Computed values

Boltzmann equation in r2SCAN run on NiAgF6 (space group P-1, no. 2) finished: share of the lattice thermal conductivity that is tunnelling between modes at 300 K by the Boltzmann equation in r2SCAN = 15.09 %, mean width of the phonons, as a share of their frequency, at 300 K by the Boltzmann equation in r2SCAN = 3.41 %